First-principles data

aluminum nitride, nearest-neighbor B_Al–Hf_Al pair, charge 0, spin 1/2, about C1 symmetry, nucleus: Al with 4 N at 1.85 to 1.90 Å, 3.26 Å from the atom with the most spin / r2SCAN on HSE06 geometries (remark: the isotropic part lacks core polarization) / isotropic ²⁷Al hyperfine coupling a: 49.9 MHz / axial ²⁷Al hyperfine coupling b (A∥ = a + 2b): 2.39 MHz
alpha-alumina in No. 167, nearest-neighbor Zn_Al–H_i pair, charge +1, spin 1/2, about C1 symmetry, nucleus: Al with 6 O at 1.82 to 1.98 Å, 1.89 Å from the atom with the most spin / HSE06 (remark: the isotropic part lacks core polarization) / isotropic ²⁷Al hyperfine coupling a: -24.1 MHz / axial ²⁷Al hyperfine coupling b (A∥ = a + 2b): 0.98 MHz